DFT-HSE06 predicts that Nb2MoAl (Fm-3m) has a heat of formation of -0.15 eV per atom.
DFT-PBEsol gives La4Zr3ScBi2Sb2 (C2) a heat of formation of -0.74 eV per atom.
DFT-PBEsol predicts that Ba2ZrSnO6 (P4/mmm) has a heat of formation of -2.86 eV per atom.
DFT-PBEsol gives SnHg2STe2 (P3m1) a heat of formation of -0.17 eV per atom.